Relaxed structures from a DFT study of the etch step (*N)2SnF2 + HF(g) → (*N)SnF3···*NH (HF adding across the Sn-N back bond; once the site has reacted with 1 HF; Sn in place of the reacting Si atom; the site also has a dative bond to *NH2) on β-Si3N4(0001) with 6.0 NH2 and 6.0 NH per nm²

They can include metastable forms, forms that only their symmetry keeps from distorting, and reference structures, such as a clean host or a free molecule. Many lattices were held, and may come from another functional. Learned potentials proposed many of the starting structures, and made any amorphous part.

A slab (3 F, 45 H, 68 N, 44 Si and 1 Sn atoms), relaxed in r2SCAN+rVV10 with the first 60 atoms held:
161
Lattice="13.1581 0 0 -6.5791 11.3953 0 0 0 25" pbc="T T F"
H 10.907 0.976 6
H 6.859 1.361 6
H 1.971 1.461 6
H 4.328 4.775 6
H 0.28 5.159 6
H 8.55 5.26 6
H -2.251 8.573 6
H 6.859 8.958 6
H 1.971 9.058 6
H 4.546 1.866 6.36
H -0.657 2.727 6.36
H 9.269 3.005 6.359
H -2.033 5.664 6.36
H 5.922 6.525 6.36
H 2.689 6.803 6.359
H 4.546 9.463 6.36
H -0.657 10.323 6.36
H -3.89 10.602 6.359
N 8.772 0 7.197
Si 10.487 0.212 7.197
Si 7.731 1.379 7.197
Si 1.52 2.207 7.197
N -0.203 2.392 7.197
N 4.609 2.426 7.197
N 8.752 2.779 7.197
N 2.193 3.798 7.197
Si 3.908 4.011 7.197
Si 1.152 5.177 7.197
Si 8.099 6.006 7.197
N -1.97 6.225 7.197
N 6.376 6.191 7.197
N 2.173 6.577 7.197
N -4.386 7.597 7.197
Si -2.672 7.809 7.197
Si 7.731 8.975 7.197
Si 1.52 9.804 7.197
N -0.203 9.989 7.197
N 4.609 10.023 7.197
N -4.406 10.375 7.197
N 4.386 0 8.649
N 10.985 1.02 8.649
N 1.97 1.372 8.649
N 6.783 1.406 8.649
Si 5.059 1.591 8.649
Si -1.152 2.42 8.649
Si 9.251 3.586 8.649
N -2.193 3.799 8.649
N 4.406 4.818 8.649
N 0.203 5.205 8.649
N 8.549 5.171 8.649
Si -1.52 5.389 8.649
Si 5.427 6.218 8.649
Si 2.672 7.384 8.649
N 4.386 7.597 8.649
N -2.173 8.617 8.649
N 1.97 8.969 8.649
N 6.782 9.003 8.649
Si 5.059 9.188 8.649
Si -1.152 10.017 8.649
Si -3.908 11.183 8.649
N 8.779 0 10.126
Si 10.495 0.196 10.103
Si 7.739 1.385 10.098
Si 1.51 2.197 10.124
N -0.226 2.409 10.112
N 4.622 2.418 10.091
N 8.75 2.795 10.094
Si 3.914 4.003 10.111
Si 1.159 5.18 10.111
Si 8.077 6.01 10.097
N -1.942 6.23 10.087
N 6.355 6.193 10.093
N 2.174 6.589 10.096
N 8.773 7.588 10.121
Si -2.667 7.806 10.104
Si 7.741 8.973 10.097
Si 1.509 9.804 10.101
N -0.213 9.984 10.091
N 4.624 10.014 10.094
N -4.363 10.341 10.072
N 2.193 3.789 10.152
N 1.944 1.283 11.505
N 6.803 1.409 11.549
Si 5.085 1.593 11.546
Si -1.245 2.448 11.506
Si 9.206 3.631 11.545
Si -1.503 5.409 11.545
Si 5.089 9.184 11.55
Si -3.874 11.153 11.517
N 10.991 1 11.576
N 10.92 3.839 11.59
N 4.393 4.818 11.562
N 0.222 5.179 11.581
N 8.507 5.197 11.558
Si 5.413 6.212 11.557
Si 2.673 7.406 11.551
N 4.39 7.605 11.634
N -2.175 8.607 11.558
N 1.955 8.975 11.553
N 6.808 9.034 11.555
Si -1.151 9.995 11.556
N -2.168 11.392 11.64
N 4.602 2.49 12.907
N 8.733 2.738 12.924
N -2.025 6.263 12.918
N 6.422 6.25 12.933
N 2.187 6.539 12.941
N -0.152 10 12.939
N 4.577 10.045 12.93
Si 10.452 0.189 13.032
Si 7.716 1.367 13.018
Si 8.113 6.052 13.016
Si -2.676 7.838 13.046
Si 7.722 8.998 13.035
Si 1.537 9.797 13.022
N -4.421 10.387 12.951
N -0.411 2.537 13.056
Si 3.921 4.049 13.054
Si 1.172 5.176 13.054
N 8.755 0.001 13.16
N -4.384 7.637 13.159
N 2.225 3.846 13.345
Sn 1.601 1.895 13.419
H -0.462 3.49 13.458
H -2.408 5.634 13.622
H 2.942 6.513 13.627
H 6.071 6.914 13.625
H 4.223 9.406 13.642
H -0.515 10.652 13.634
H 4.416 1.877 13.696
H -1.029 2.016 13.716
H 9.359 2.908 13.703
H -3.725 10.417 13.691
N 6.753 1.312 14.444
N 4.422 4.935 14.444
N 0.1 5.118 14.408
N 8.669 5.215 14.428
N 6.737 8.922 14.448
N 2.115 8.99 14.429
N 10.965 0.962 14.494
H -0.571 5.866 14.532
N -2.179 8.555 14.507
H 5.399 5.151 14.581
H 1.792 8.053 14.619
H -1.231 8.887 14.6
H 6.153 9.735 14.597
F 3.071 1.233 14.681
H 6.148 2.081 14.69
H 8.199 4.354 14.673
F 0.615 0.922 14.849
H 11.826 0.669 14.947
H -2.811 9.043 15.126
H 10.258 1.206 15.171
H 8.757 5.814 15.241
H 7.171 0.889 15.26
H 3.964 4.662 15.303
H 0.539 4.859 15.282
H 7.311 8.79 15.275
H 2.155 9.55 15.27
H 2.721 0.003 15.592
F -3.871 10.554 16.041

A slab (2 F, 44 H, 68 N, 44 Si and 1 Sn atoms), relaxed in r2SCAN+rVV10 with the first 60 atoms held:
159
Lattice="13.1581 0 0 -6.5791 11.3953 0 0 0 25" pbc="T T F"
H 10.907 0.976 6
H 6.859 1.361 6
H 1.971 1.461 6
H 4.328 4.775 6
H 0.28 5.159 6
H 8.55 5.26 6
H -2.251 8.573 6
H 6.859 8.958 6
H 1.971 9.058 6
H 4.546 1.866 6.36
H -0.657 2.727 6.36
H 9.269 3.005 6.359
H -2.033 5.664 6.36
H 5.922 6.525 6.36
H 2.689 6.803 6.359
H 4.546 9.463 6.36
H -0.657 10.323 6.36
H -3.89 10.602 6.359
N 8.772 0 7.197
Si 10.487 0.212 7.197
Si 7.731 1.379 7.197
Si 1.52 2.207 7.197
N -0.203 2.392 7.197
N 4.609 2.426 7.197
N 8.752 2.779 7.197
N 2.193 3.798 7.197
Si 3.908 4.011 7.197
Si 1.152 5.177 7.197
Si 8.099 6.006 7.197
N -1.97 6.225 7.197
N 6.376 6.191 7.197
N 2.173 6.577 7.197
N -4.386 7.597 7.197
Si -2.672 7.809 7.197
Si 7.731 8.975 7.197
Si 1.52 9.804 7.197
N -0.203 9.989 7.197
N 4.609 10.023 7.197
N -4.406 10.375 7.197
N 4.386 0 8.649
N 10.985 1.02 8.649
N 1.97 1.372 8.649
N 6.783 1.406 8.649
Si 5.059 1.591 8.649
Si -1.152 2.42 8.649
Si 9.251 3.586 8.649
N -2.193 3.799 8.649
N 4.406 4.818 8.649
N 0.203 5.205 8.649
N 8.549 5.171 8.649
Si -1.52 5.389 8.649
Si 5.427 6.218 8.649
Si 2.672 7.384 8.649
N 4.386 7.597 8.649
N -2.173 8.617 8.649
N 1.97 8.969 8.649
N 6.782 9.003 8.649
Si 5.059 9.188 8.649
Si -1.152 10.017 8.649
Si -3.908 11.183 8.649
N 8.779 -0.001 10.125
Si 10.496 0.196 10.104
Si 7.739 1.384 10.097
Si 1.512 2.196 10.126
N -0.225 2.409 10.112
N 4.623 2.419 10.09
N 8.751 2.793 10.093
N 2.193 3.79 10.149
Si 3.913 4.002 10.11
Si 1.159 5.179 10.11
Si 8.077 6.01 10.097
N -1.941 6.23 10.088
N 6.356 6.193 10.092
N 2.173 6.59 10.096
N 8.775 7.587 10.123
Si -2.666 7.806 10.103
Si 7.742 8.971 10.095
Si 1.508 9.804 10.101
N -0.214 9.984 10.092
N 4.626 10.015 10.094
N -4.364 10.342 10.074
N 1.947 1.291 11.509
N 6.803 1.407 11.547
Si 5.084 1.597 11.547
Si -1.242 2.447 11.507
Si 9.209 3.628 11.543
Si -1.501 5.409 11.546
Si 5.091 9.183 11.549
Si -3.879 11.159 11.519
N 4.408 0 11.639
N 10.991 1 11.577
N 10.922 3.839 11.592
N 4.39 4.821 11.559
N 0.223 5.179 11.581
N 8.508 5.194 11.557
Si 5.41 6.212 11.553
Si 2.672 7.405 11.551
N 4.389 7.605 11.634
N -2.177 8.609 11.559
N 1.952 8.974 11.555
N 6.808 9.021 11.552
Si -1.154 10.001 11.557
N 4.618 2.498 12.91
N 8.737 2.735 12.923
N 6.42 6.245 12.929
N -2.027 6.266 12.917
N 2.187 6.538 12.941
N -0.158 10.004 12.944
N 4.585 10.047 12.93
N -4.44 10.384 12.945
Si 10.454 0.187 13.033
Si 7.717 1.365 13.014
Si 8.109 6.043 13.015
Si -2.682 7.839 13.039
Si 7.721 8.992 13.031
Si 1.535 9.796 13.022
N -0.406 2.536 13.055
Si 3.921 4.049 13.051
Si 1.176 5.171 13.053
N 8.756 -0.001 13.16
N -4.389 7.629 13.169
N 2.227 3.842 13.346
Sn 1.606 1.884 13.436
H -0.455 3.489 13.456
H -2.409 5.636 13.621
H 2.946 6.508 13.624
H 6.058 6.9 13.623
H -0.499 10.692 13.617
H 4.357 1.872 13.674
H -1.023 2.02 13.714
H 9.381 2.883 13.692
H 4.246 9.41 13.65
H -3.832 10.558 13.741
N 6.752 1.301 14.438
N 4.419 4.945 14.441
N 0.1 5.117 14.406
N 8.661 5.204 14.426
N 6.737 8.915 14.447
N 2.11 8.987 14.43
N 10.955 0.96 14.497
H -0.565 5.869 14.527
N -2.185 8.554 14.511
F 3.086 1.163 14.577
H 5.401 5.132 14.582
H 1.789 8.047 14.609
H -1.268 8.968 14.581
H 6.102 2.04 14.66
H 8.208 4.329 14.654
H 6.199 9.745 14.657
H 11.833 0.7 14.941
F 0.59 0.935 14.868
H -2.853 9.002 15.118
H 10.246 1.185 15.178
H 8.742 5.79 15.247
H 7.181 0.911 15.265
H 3.962 4.655 15.295
H 0.539 4.856 15.28
H 7.258 8.63 15.267
H 2.125 9.544 15.274

A slab (3 F, 45 H, 68 N, 44 Si and 1 Sn atoms), relaxed in r2SCAN+rVV10 with the first 60 atoms held:
161
Lattice="13.1581 0 0 -6.5791 11.3953 0 0 0 25" pbc="T T F"
H 10.907 0.976 6
H 6.859 1.361 6
H 1.971 1.461 6
H 4.328 4.775 6
H 0.28 5.159 6
H 8.55 5.26 6
H -2.251 8.573 6
H 6.859 8.958 6
H 1.971 9.058 6
H 4.546 1.866 6.36
H -0.657 2.727 6.36
H 9.269 3.005 6.359
H -2.033 5.664 6.36
H 5.922 6.525 6.36
H 2.689 6.803 6.359
H 4.546 9.463 6.36
H -0.657 10.323 6.36
H -3.89 10.602 6.359
N 8.772 0 7.197
Si 10.487 0.212 7.197
Si 7.731 1.379 7.197
Si 1.52 2.207 7.197
N -0.203 2.392 7.197
N 4.609 2.426 7.197
N 8.752 2.779 7.197
N 2.193 3.798 7.197
Si 3.908 4.011 7.197
Si 1.152 5.177 7.197
Si 8.099 6.006 7.197
N -1.97 6.225 7.197
N 6.376 6.191 7.197
N 2.173 6.577 7.197
N -4.386 7.597 7.197
Si -2.672 7.809 7.197
Si 7.731 8.975 7.197
Si 1.52 9.804 7.197
N -0.203 9.989 7.197
N 4.609 10.023 7.197
N -4.406 10.375 7.197
N 4.386 0 8.649
N 10.985 1.02 8.649
N 1.97 1.372 8.649
N 6.783 1.406 8.649
Si 5.059 1.591 8.649
Si -1.152 2.42 8.649
Si 9.251 3.586 8.649
N -2.193 3.799 8.649
N 4.406 4.818 8.649
N 0.203 5.205 8.649
N 8.549 5.171 8.649
Si -1.52 5.389 8.649
Si 5.427 6.218 8.649
Si 2.672 7.384 8.649
N 4.386 7.597 8.649
N -2.173 8.617 8.649
N 1.97 8.969 8.649
N 6.782 9.003 8.649
Si 5.059 9.188 8.649
Si -1.152 10.017 8.649
Si -3.908 11.183 8.649
N 8.779 0.004 10.109
Si 10.495 0.202 10.101
Si 7.742 1.386 10.095
Si 1.509 2.194 10.127
N -0.227 2.413 10.115
N 4.62 2.417 10.09
N 8.749 2.8 10.095
Si 3.91 3.998 10.102
Si 1.157 5.179 10.112
Si 8.079 6.007 10.097
N -1.941 6.228 10.091
N 6.358 6.185 10.092
N 2.172 6.586 10.096
N 8.773 7.585 10.12
Si -2.669 7.804 10.1
Si 7.738 8.97 10.104
Si 1.514 9.807 10.101
N -0.211 9.981 10.09
N 4.623 10.017 10.097
N -4.367 10.341 10.074
N 2.192 3.788 10.153
N 1.946 1.287 11.51
N 6.805 1.41 11.543
Si 5.091 1.58 11.537
Si -1.246 2.45 11.511
Si 5.407 6.215 11.544
Si 2.674 7.415 11.543
N 1.971 8.987 11.549
Si -3.874 11.155 11.518
N 10.974 1.018 11.568
Si 9.203 3.626 11.552
N 10.918 3.844 11.606
N 4.393 4.812 11.56
N 0.225 5.174 11.587
N 8.495 5.193 11.565
Si -1.5 5.412 11.554
N 4.39 7.599 11.596
N -2.182 8.609 11.552
N 6.811 9.019 11.57
Si 5.085 9.18 11.55
Si -1.144 9.99 11.555
N -2.165 11.385 11.633
N 4.609 2.469 12.902
N 8.724 2.738 12.936
N 6.398 6.244 12.939
N -2.03 6.27 12.931
N 2.195 6.536 12.925
N -0.154 9.966 12.941
N 4.57 10.035 12.924
Si 10.457 0.174 13.021
Si 7.719 1.35 13.012
Si 3.899 4.006 13.007
Si 8.094 6.05 13.018
Si -2.692 7.847 13.026
Si 1.542 9.791 13.04
N -4.415 10.404 12.963
N -0.409 2.533 13.07
Si 1.185 5.179 13.056
Si 7.735 9.017 13.052
N 2.186 11.391 13.106
N -4.399 7.629 13.154
Sn 1.597 1.856 13.442
N 2.226 3.839 13.35
H -0.444 3.49 13.459
H -2.455 5.637 13.61
H -0.524 10.6 13.646
H 4.339 1.847 13.666
H -1.042 2.035 13.73
H 9.424 2.802 13.669
H 2.781 6.769 13.724
H 5.944 6.773 13.681
H -3.697 10.409 13.689
H 5.059 9.686 13.754
N 6.784 1.251 14.444
N 0.116 5.13 14.411
N 8.646 5.218 14.43
N -2.27 8.725 14.438
N 10.944 0.954 14.49
N 4.563 4.748 14.5
H 5.578 4.652 14.515
H -0.58 5.857 14.504
N 1.884 9.032 14.536
N 6.812 9.179 14.488
H 8.303 4.284 14.604
F 3.061 1.31 14.683
H 6.082 1.916 14.72
H 1.397 8.157 14.685
H -1.308 8.922 14.665
F 0.574 0.819 14.815
H 4.399 6.053 14.785
H 2.853 8.894 14.8
H 11.822 0.668 14.918
F 4.361 7.124 14.984
H 6.918 10.06 14.978
H 6.519 8.423 15.087
H 7.137 0.697 15.211
H 10.215 1.011 15.189
H 4.178 4.219 15.281
H 0.547 4.894 15.295
H 8.653 5.773 15.276
H -2.84 8.57 15.258

A slab (2 F, 44 H, 68 N, 44 Si and 1 Sn atoms), relaxed in r2SCAN+rVV10 with the first 60 atoms held:
159
Lattice="13.1581 0 0 -6.5791 11.3953 0 0 0 25" pbc="T T F"
H 10.907 0.976 6
H 6.859 1.361 6
H 1.971 1.461 6
H 4.328 4.775 6
H 0.28 5.159 6
H 8.55 5.26 6
H -2.251 8.573 6
H 6.859 8.958 6
H 1.971 9.058 6
H 4.546 1.866 6.36
H -0.657 2.727 6.36
H 9.269 3.005 6.359
H -2.033 5.664 6.36
H 5.922 6.525 6.36
H 2.689 6.803 6.359
H 4.546 9.463 6.36
H -0.657 10.323 6.36
H -3.89 10.602 6.359
N 8.772 0 7.197
Si 10.487 0.212 7.197
Si 7.731 1.379 7.197
Si 1.52 2.207 7.197
N -0.203 2.392 7.197
N 4.609 2.426 7.197
N 8.752 2.779 7.197
N 2.193 3.798 7.197
Si 3.908 4.011 7.197
Si 1.152 5.177 7.197
Si 8.099 6.006 7.197
N -1.97 6.225 7.197
N 6.376 6.191 7.197
N 2.173 6.577 7.197
N -4.386 7.597 7.197
Si -2.672 7.809 7.197
Si 7.731 8.975 7.197
Si 1.52 9.804 7.197
N -0.203 9.989 7.197
N 4.609 10.023 7.197
N -4.406 10.375 7.197
N 4.386 0 8.649
N 10.985 1.02 8.649
N 1.97 1.372 8.649
N 6.783 1.406 8.649
Si 5.059 1.591 8.649
Si -1.152 2.42 8.649
Si 9.251 3.586 8.649
N -2.193 3.799 8.649
N 4.406 4.818 8.649
N 0.203 5.205 8.649
N 8.549 5.171 8.649
Si -1.52 5.389 8.649
Si 5.427 6.218 8.649
Si 2.672 7.384 8.649
N 4.386 7.597 8.649
N -2.173 8.617 8.649
N 1.97 8.969 8.649
N 6.782 9.003 8.649
Si 5.059 9.188 8.649
Si -1.152 10.017 8.649
Si -3.908 11.183 8.649
N 8.779 0 10.117
Si 10.493 0.2 10.102
Si 7.739 1.384 10.097
Si 1.51 2.196 10.126
N -0.227 2.411 10.114
N 4.622 2.418 10.091
N 8.75 2.796 10.093
N 2.191 3.79 10.15
Si 3.912 4 10.109
Si 1.159 5.181 10.11
Si 8.077 6.007 10.097
N -1.943 6.228 10.089
N 6.356 6.191 10.093
N 2.174 6.59 10.097
N 8.774 7.584 10.122
Si -2.667 7.804 10.099
Si 7.743 8.969 10.097
Si 1.512 9.803 10.103
N -0.211 9.981 10.089
N 4.626 10.016 10.099
N -4.363 10.338 10.07
N 1.942 1.282 11.504
N 6.805 1.407 11.547
Si 5.089 1.592 11.547
Si -1.245 2.447 11.51
Si 9.206 3.624 11.548
Si -1.502 5.41 11.549
Si 5.095 9.181 11.549
Si -3.871 11.157 11.512
N 10.975 1.012 11.572
N 10.92 3.841 11.601
N 4.39 4.814 11.562
N 0.221 5.184 11.581
N 8.503 5.193 11.561
Si 5.407 6.207 11.551
Si 2.673 7.41 11.553
N 4.392 7.602 11.63
N -2.18 8.61 11.552
N 1.963 8.98 11.556
N 6.816 9.015 11.56
Si -1.15 9.998 11.55
N -2.166 11.392 11.63
N 4.613 2.485 12.911
N 8.73 2.734 12.928
N 6.417 6.248 12.931
N -2.033 6.266 12.926
N 2.195 6.531 12.94
N -0.157 9.975 12.931
N 4.613 10.064 12.922
N -4.408 10.388 12.945
Si 10.455 0.186 13.03
Si 7.716 1.355 13.019
Si 3.914 4.033 13.048
Si 1.18 5.165 13.048
Si 8.107 6.043 13.017
Si -2.68 7.847 13.028
Si 7.742 9.007 13.032
Si 1.534 9.795 13.038
N -0.409 2.532 13.065
N 2.184 11.389 13.132
N -4.388 7.626 13.18
N 2.219 3.83 13.333
Sn 1.603 1.86 13.434
H -0.45 3.488 13.46
H -2.444 5.632 13.61
H 2.956 6.493 13.62
H 4.365 1.866 13.684
H -1.033 2.025 13.722
H 9.4 2.842 13.682
H 6.003 6.831 13.653
H -3.714 10.429 13.691
H -0.541 10.58 13.653
H 4.833 9.563 13.777
N 4.419 4.923 14.446
N 0.103 5.115 14.401
N 8.651 5.199 14.428
N -2.233 8.714 14.441
N 10.934 0.955 14.504
N 6.783 1.287 14.452
H -0.572 5.861 14.503
N 1.891 9.034 14.532
N 6.776 9.056 14.478
H 8.24 4.295 14.617
H 5.411 5.041 14.599
H 1.722 8.037 14.577
F 3.05 1.259 14.658
H 6.108 1.984 14.718
H -1.26 8.877 14.654
F 0.555 0.792 14.778
H 6.675 10.012 14.814
H 11.816 0.7 14.943
H 2.771 9.253 14.978
H 7.11 0.726 15.223
H 10.206 1.105 15.187
H 7.186 8.509 15.226
H 3.956 4.609 15.29
H 0.544 4.88 15.281
H 8.687 5.763 15.267
H -2.781 8.539 15.271
